| Compound | System | Functional | d(C_ads–Ni_surf), shortest [Å] | Length of the C–O bond in the adsorbed state [Å] |
|---|---|---|---|---|
| CO adsorbed on Ni-terminated δ-Ni2Si(100) (axes b < a < c) precovered with 5.7 CO per nm² | 1.05 nm² cell | rev-vdW-DF2 | 1.77 | 1.15 |